{"compound": "AsBiO₁₀PSb", "space_group": "P1, triclinic", "method": "HSE", "remark": "doubtful: it includes the strain energy of another functional's geometry", "alloy formation enthalpy from the P-1 parent compounds BiSbAs₂O₁₀ and BiSbP₂O₁₀ [meV/atom]": 6.981}